First-principles data

| compound | symmetry | case | method | remark | result |
|---|---|---|---|---|---|
| ZrTi4N | C2/c | - | DFT-r2SCAN | - | heat of formation -0.7 eV per atom |
| Ag3ZrF7 (silver zirconium fluoride) | Cm, no. 8 | - | r²SCANh | - | calculated E_g^dir 3.21 eV; ρ_calc 5.64 g/cm³; energy above the lowest-energy combination of other phases 16 meV per atom |
| Sr8Bi4O17 (strontium bismuth oxide) | Cm, no. 8 | - | derived from DFT (r²SCAN) | - | r²SCAN bandgap before the G₀W₀ correction 1.35 eV |
| NaMoO3F | P21/m, no. 11 | - | DFT-r2SCAN | - | volume per atom 13 Å³ per atom |
| YPdGa | Pnma | - | DFT-r2SCAN | - | ρ_calc 7.48 g/cm³; energy above the lowest-energy combination of other phases -44 meV per atom; cohesive energy 4.64 eV per atom; Fermi-level density of states 0.56 per eV per atom |
| PuSb3 (plutonium antimonide) | C2/m, no. 12 | - | DFT-r2SCAN | - | volume per atom 27 Å³ per atom |
| KBi5S8 (potassium bismuth sulfide) | Cm, no. 8 | - | DFT-HSE06 | with spin-orbit coupling | energy above the lowest-energy combination of other phases 44 meV per atom |
| Na2Mn3O7 (sodium manganese oxide) | P-1, no. 2 | - | r²SCAN+U | the magnetic order is undecided | net magnetization 0.8 μB per atom |
| Sr4Al6O12Te | I-43m | - | DFT-HSE06 | - | calculated E_g^dir 3.76 eV |
| Bi2Ge3Se6 | R-3m, no. 166 | (0001) slab | r²SCAN+rVV10 | - | ionization energy 5.4 eV |
| Mn-Cu compound MnCu8 | I4/mmm, no. 139 | - | DFT-r2SCAN | - | modulus of elasticity in shear 55 GPa; elastic modulus 148 GPa |
| Zr-Nb-Cu compound ZrNbCu | P4/nmm, no. 129 | - | DFT-r2SCAN | - | bulk elastic modulus 136 GPa |
| Sc-Ir-Sn compound ScIr2Sn2 | Pmmn, no. 59 | - | DFT-r2SCAN | - | volume per atom 19 Å³ per atom |
| KPO2F2 | Pnma, no. 62 | - | DFT-HSE06 | - | calculated E_g^dir 7.42 eV |
| ZnIn2SnP4 (zinc indium tin phosphide) | I-42m, no. 121 | - | r²SCAN+rVV10 | - | net magnetization 0.0 μB per atom |
| monoclinic AlNbO4 | C2/m | - | DFT-HSE06 | - | calculated electronic band gap 4.7 eV |